Calculated properties

| Compound | Space group | System | Functional | Work function φ [eV] |
|---|---|---|---|---|
| ScHfIrCo (1 1 0) surface | F-43m, #216 | thickness t = 9.0 Å | PBEsol | 4.17 |
| ScPdAg | Cmcm | (001) surface, 10.7 Å film | r²SCAN+SOC | 3.92 |